Computed values

crystal & symmetry & method & remark & energy of mixing from In2Ga4PAs5 and In2Ga4PSb5 in the Pm structure [meV/atom] \\
\hline
In$_2$Ga$_4$PSb$_3$As$_2$ & Pm & RPBE & doubtful: it includes the strain energy of another functional's geometry & 24.97 \\